First-principles data

When Pd₂Al₃ (P3̄m1) is calculated with r²SCAN (remark: not checked against measurements), the area-normalised bulk conductance in the ballistic limit ([11̄00] direction, 300 K) is 0.548 ×10¹⁵ S/m². We ran ωB97M-V//r2SCAN+rVV10 on a neutral Ge atom on C's site in C(110):H diamond (1.07 nm² cell) (remark: r2SCAN+rVV10 missed its lab check) and found that its segregation energy from the fifth atomic layer to the top atomic layer (negative if favourable) is -3.19 eV, its E_seg from atomic layer 5 to atomic layer 2 (negative if favourable) is -1.20 eV, its segregation energy from the fifth to the third atomic layer (negative if favorable) is -0.29 eV and its ΔE_seg from layer 5 to layer 4 (negative values favour segregation) is -0.06 eV. We ran PBEsol on a random distribution of Pt on the Ir sublattice of Ir (Fm3̄m) (25.0 per 100 lattice sites) and found that its typical d_NN(Pt–Pt) is 2.73 angstrom, its typical nearest-neighbor distance from Pt to Ir is 2.71 angstrom and its typical d_NN(Ir–Ir) is 2.68 angstrom. We ran r2SCAN+rVV10 on the reaction Si-O + H2S → Si-SH + H-O of one molecule with one Si-O bond in porous organosilicate glass (SiCOH) with two methyl groups to three Si (modelled as Si27C18O45H54) (at one 1.63 Å bond picked for a low transition state, with the attacked Si bonded to 3 O and 1 C, and the leaving O to 2 Si at an angle of 144° to the bond, at the transition state) (remark: the glass is a bond-switching model) and found that its net charge on the attacked Si by Bader partitioning is 3.00 e, its net Bader charge on the departing O is -1.54 e, its net atomic charge of the molecule's S from Bader analysis is -0.54 e and its Bader charge q(H) of the transferred atom is 0.64 e. We ran ωB97M-V without VV10//ωB97X-D3(BJ) on gaseous Zr(NHtBu)(OMe)3 (name: (tert-butylamido)trimethoxozirconium) and found that its permanent dipole moment (PDM) is 0.15 D. When the reaction Hf(OiPr)* + F* + iPrOH(g) → Hf(OiPr)2* + HF(g) at a top Hf atom (originally bonded to 6 F) on (100) HfF₄ surface (1.52 nm² cell) is calculated with r2SCAN+rVV10 (remark: not checked against measurements; a state may be metastable), the ligand-uptake reaction energy is 0.10 eV. We ran r2SCAN+rVV10 with HSE06 band edges on Hf on Sb's site in stibnite Sb2S3 (Pnma) (on the 4c site with 5 S neighbours at a mean 2.70 Å) (remark: spin-orbit coupling matters here, and is left out; less sure for a partly filled d or f shell; this method missed its lab check) and found that its (+1/-1) level relative to the valence band maximum is 1.43 eV and its (+1/-1) level's depth below the conduction band minimum is 0.39 eV. When the mean spectrum of 64 random O atoms in amorphous In-Ga-Zn oxide (In:Ga:Zn = 2:3:1) (defect-free, 1 eV broadening, energy scale calibrated to ZnO's measured peak) is calculated with r2SCAN with half a core hole (remark: not checked against measurements; a learned potential made the glass), the O K-edge XAS cross section at the maximum of the sole peak is 0.97 Mb. When the band of the Si-O stretch of OH bonded to Si (mixed with the motion of the slab's own bonds; one mode per cell) at the reacting site before the step O-HfCl3* + MeOH → O-HfCl2(OMe)* + HCl (earlier: HfCl4 binds at O-H and loses Cl as HCl) on α-cristobalite SiO2(101) with 4.9 single silanols per nm² (1.6 nm² cell) is calculated with r2SCAN+rVV10, the average interatomic distance in the bonds that stretch is 1.619 angstrom, the longitudinal interatomic force constant (Cartesian IFC) of the bond is 27.7 eV/Å² and the share of the assigned vibration in the band is 64 %. We ran RPBE on Mn on the Si site at the coincidence interface between tetragonal MoSi₂(110) and N-terminated TiN(111) (one solute atom per 0.71 nm², matched at 4:9 surface cells, rotated by 0.1°, TiN strained by 0.9% and 0.6%) (remark: the same calculation in r2SCAN missed its lab check; an idealized interface, with no sites tried inside the TiN; the host has moments that may be an artifact; the fracture surfaces are metastable) and found that its Rice-Wang change in cleavage work per impurity atom (negative when embrittling), impurity left on the TiN side of the cleaved interface is -0.38 eV. When InGaZnO4 (R3m) with Ge on 4% of the In sites (4.9×10²⁰ cm⁻³) (crystal with Ga and Zn in separate layers, periodic array of neutral dopants, at the undoped r2SCAN lattice, no spin-orbit coupling) is calculated with LAK on r2SCAN geometries (remark: not checked against measurements), the E_F − E_C (undoped host with the same number of electrons in jellium) is 0.763 eV. When an O atom (bonded to C, and to 3 La of the surface) of intact adsorbed Mo(CO)6 on La₂O₃(0001) (hexagonal phase, clean surface) (coverage 0.83 per nm²) is calculated with PBEsol ΔSCF on r2SCAN+rVV10 geometries (remark: its lab check passed, but had no case like this; the substrate's O line converged slowly; a bond of the surface opens; a little less sure, as it converged slowly), the binding energy offset of the oxygen 1s photoemission peak from the substrate's own peak is 2.29 eV. We ran HSE06 ΔSCF on an O atom (bonded to 2 Si at 1.61 to 1.63 Å with an angle of 138°; 3.3 Å from the defect's centre; 1.4 Å into the amorphous SiO2 from the interface) at a Ge dangling bond (backed by two Si and one Ge) (charge 0; spin moment 1 μB; 0.9 Å into the Si0.25Ge0.75 from the interface) in a stack of SiO₂/relaxed Si₀.₂₅Ge₀.₇₅(001) (remark: atoms' shifts narrowly missed their lab check; one small model of the interface; the alloy is an ordered stand-in; the mean of any spin-split line) and found that its O 1s binding energy shift relative to the average inside the defect-free amorphous SiO₂ is -0.68 eV. When an N atom (bonded to 1 H at 1.02 Å and 2 Si at 1.71 to 1.75 Å; 3.2 Å from the defect's centre; 2.2 Å into the amorphous Si3N4 from the interface at the N face (000-1) of GaN) at an N vacancy (charge +3; 5.3 Å into the amorphous Si3N4 from the interface at the N face (000-1) of GaN) in a stack of Si₃N₄ on polar-face GaN is calculated with HSE06 ΔSCF (remark: atoms' shifts narrowly missed their lab check; one small model of the interface; includes a wider rearrangement of the stack; includes this model's interface dipole), the E_B(N 1s) − ⟨E_B⟩(N 1s inside defect-free GaN) is 1.10 eV. We ran RPBE//rev-vdW-DF2 on the reaction CoCp(CO)2* → Co(cyclo[CCHCHCHCH])(CO)2* + H* on Si-terminated CoSi2(111) precovered with 2.7 N(CH3)2 per nm² (1.49 nm² cell) (remark: the reactant is unbound in this method, so this means little) and found that its forward barrier E_a,fwd, referenced to the adsorbed reactant is 1.34 eV. We ran PBEsol on Zr diffusion along the coincidence interface of Ir(111) with O-terminated α-quartz SiO2(0001) (matched at 13:4 surface cells, rotated by 13.9°, SiO2 strained by -0.4% and -0.4%) (remark: the same calculation in r2SCAN missed its lab check; an idealized interface; metastable, as the host can rebuild around the defect; the defect probably lies lower away from the interface) and found that its ΔE_seg (reference: most stable solute site in bulk Ir, negative = segregation favored) is -3.54 eV.